beta-MoB (space group Cmcm, orthorhombic); DFT (r2SCAN); electron-phonon coupling strength: 0.57; Σλ_ν/λ for the three lowest phonon branches (ν = 1–3): 42 %; superconducting transition temperature: 4.3 K; superconducting critical temperature T_c (anisotropic calculation): 4.7 K; T_c^McMillan: 4.8 K; Allen–Dynes T_c: 4.9 K
ordered Hg0.25Cd0.75Te (space group P-43m, cubic); HSE06 + SOC; Seebeck coefficient S of the undoped material at 600 K: -485 μV/K; Seebeck coefficient S of the undoped material at 900 K: -316 μV/K
Ti2O(PO4)2 (space group C2/m, monoclinic); DFT (r2SCAN); one-dimensional rms displacement of Ti atoms at 0 K: 0.039 Å; one-dimensional rms displacement of P atoms at 0 K: 0.038 Å; one-dimensional rms displacement of O atoms at 0 K: 0.057 Å
Y2HfO5 (space group Pnma, orthorhombic); DFT (r2SCAN); lattice vibrational free energy at 50 K: 60 meV atom⁻¹; lattice vibrational free energy at 100 K: 58 meV atom⁻¹; lattice vibrational free energy at 200 K: 48 meV atom⁻¹; lattice vibrational free energy at 298 K: 29 meV atom⁻¹; lattice vibrational free energy at 600 K: -65 meV atom⁻¹; lattice vibrational free energy at 1000 K: -245 meV atom⁻¹
diopside (CaMgSi2O6), T/K = 300; DFT (r2SCAN); frequency ω at which the normalized cumulative κ_L of 100 nm grains reaches 50%: 135 cm-1; frequency ω at which the normalized cumulative κ_L of 100 nm grains reaches 90%: 380 cm-1
MnTi2O5 (space group C2/c), at 300 K; r²SCAN+U; frequency below which phonons contribute 50% of κ_L: 80 cm-1; frequency below which phonons contribute 90% of κ_L: 247 cm-1
ordered Mg0.5Cd0.5Se (space group Cm, monoclinic), electrons in the conduction band; HSE06 + SOC; (S²σ/τ)_max at T = 300 K: 1.7 ×10¹⁰ W/(m K² s); (S²σ/τ)_max at T = 600 K: 4.6 ×10¹⁰ W/(m K² s); (S²σ/τ)_max at T = 900 K: 8.2 ×10¹⁰ W/(m K² s)
Ca5SnTe6 (space group C2/m, monoclinic); r²SCAN+rVV10 and r²SCAN; hole Fröhlich coupling constant: 2.18; E_b (hole polaron): 49 meV; effective mass of the hole polaron: 1.8 m_0; mean LO phonon frequency ω_LO: 22 meV
CuNi2(PO4)2 (space group P21/c, monoclinic); r²SCAN+U; u_rms(Cu) along a at 298 K: 0.068 Å; √⟨u_b²⟩ of Cu at 298 K: 0.076 Å; 298 K rms displacement ⟨u_c²⟩^(1/2) of copper atoms: 0.096 Å; u_rms(Ni) along a at 298 K: 0.085 Å; √⟨u_b²⟩ of Ni at 298 K: 0.067 Å; 298 K rms displacement ⟨u_c²⟩^(1/2) of nickel atoms: 0.076 Å
ordered Cd0.5Zn0.5CoF4 (space group Cmmm, orthorhombic); r²SCAN+U; mass-specific isochoric heat capacity at 298 K: 0.580 J/g·K
Ca3Hf2ZrN6 (space group C2/m, monoclinic), T/K = 600; DFT (r2SCAN); third-order anharmonic force in classically sampled thermal configurations as a percent of the harmonic force: 16; percentage contribution of four-phonon processes to the scattering of heat-carrying phonons: 13; percentage contribution of tunneling to thermal conductivity: 14
Mg2NiO3 (space group C2/m); r²SCAN+U and HSE06; band center of the strongest IR absorption: 405 cm-1; intensity of the strongest IR band: 911 km/mol; sum of infrared (IR) band intensities: 3489 km/mol; ω_LO,max: 688 cm-1
MgSO4 (space group Pnma, orthorhombic), free holes; HSE06 + SOC; (S²σ/τ)_max at T = 300 K: 15 ×10¹⁰ W/(m K² s); (S²σ/τ)_max at T = 600 K: 27 ×10¹⁰ W/(m K² s); (S²σ/τ)_max at T = 900 K: 30 ×10¹⁰ W/(m K² s)
Li5TaO5 (space group C2/m, monoclinic); DFT (r2SCAN); static relative permittivity: 20
Sb2S3 (space group C2/m, monoclinic), T/K = 300; r²SCAN+rVV10; third-order anharmonic force in classically sampled thermal configurations as a percent of the harmonic force: 18; percentage contribution of four-phonon processes to the scattering of heat-carrying phonons: 15; percentage contribution of tunneling to thermal conductivity: 14
TiSn9O20 (space group C2/m, monoclinic); DFT (r2SCAN) (remark: without LO-TO splitting); highest phonon wavenumber at q = 0 (without LO–TO splitting): 769 cm-1
BiFePtO6 (space group P-31c), at 300 K; r²SCAN+U; frequency below which phonons contribute 50% of κ_L: 62 cm-1; frequency below which phonons contribute 90% of κ_L: 122 cm-1
Li2Mg2Si4O11 (space group P-1), at 300 K; DFT (r2SCAN); lattice contribution to the thermal conductivity: 2.3 W/(m·K); κ_L (isotopically pure): 2.3 W/(m·K); lattice thermal conductivity at a grain size of 100 nm: 1.9 W/(m·K); thermal diffusivity α (lattice only): 0.90 mm²/s; constant-volume heat capacity: 2.52 MJ/(m³ K); heat-capacity-weighted phonon–phonon linewidth in per cent of frequency: 7.8
G-La2Si2O7 (space group P21/c), O 1s core level; hybrid DFT (HSE06); binding energy with respect to the top of the valence band: 526.83 eV
BaP (space group Pbca, orthorhombic), T/K = 600; r²SCAN+rVV10; a-axis lattice thermal conductivity: 1.5 W/(m·K); lattice thermal conductivity along the b axis: 1.3 W/(m·K); c-axis phonon thermal conductivity k_ph: 0.79 W/(m·K)
Zn2O(SO4) (space group C2/m, monoclinic); DFT (r2SCAN) (remark: has imaginary modes; without LO-TO splitting); highest phonon wavenumber at q = 0 (without LO–TO splitting): 1196 cm-1
CsLiSeO4 (space group P31c, trigonal); DFT (r2SCAN); frequency of the highest phonon mode: 924 cm-1; mean phonon frequency: 353 cm-1; first-moment Debye temperature: 677 K; maximum phonon gap width Δω_max: 368 cm-1; E_ZPE: 65.6 meV atom⁻¹; mass-specific isochoric heat capacity at 298 K: 0.469 J/g·K
CaB2S4 (space group Pbcn); DFT (r2SCAN); one-dimensional rms displacement of Ca atoms at 298 K: 0.149 Å; one-dimensional rms displacement of B atoms at 298 K: 0.120 Å; one-dimensional rms displacement of S atoms at 298 K: 0.136 Å
Al2Se3 (space group P3m1, trigonal), T/K = 600; r²SCAN+rVV10; frequency ω at which the normalized cumulative κ_L of 100 nm grains reaches 50%: 75 cm-1; frequency ω at which the normalized cumulative κ_L of 100 nm grains reaches 90%: 130 cm-1